DFT results

PdCu4Al5 (P4/mmm)
functional: DFT-r2SCAN
modulus of rigidity: 48.3 GPa
Young's modulus: 130 GPa
Poisson's ratio: 0.34
density: 6.23 g/cm^3
bulk modulus: 137 GPa
AU: 4.1

Ag3ZrBr8 (R-3m)
functional: DFT-HSE06
largest sphere-integrated Br moment magnitude: 0.17 Bohr magnetons
largest sphere-integrated Ag moment magnitude: 0.11 Bohr magnetons

ScZrAsP (P4/mmm)
functional: DFT-r2SCAN
intensity reflection coefficient at 450 nm: 38 %
intensity reflection coefficient at 550 nm: 37 %
intensity reflection coefficient at 633 nm: 34 %
intensity reflection coefficient at 650 nm: 35 %

Rb2ThI2Cl4 (I4/mmm)
functional: r2SCAN shifted to the HSE06 gap+SOC
absorption threshold for vertical transitions at α = 1 μm⁻¹: 4.91 eV
calculated absorption onset energy minus bandgap: 0.12 eV
absorption threshold for vertical transitions at α = 10 μm⁻¹: 5.21 eV
direct absorption coefficient at 589 nm: 0.00 per μm
ideal solar cell efficiency η (thickness L = 0.5 μm, direct absorption): 0.0 %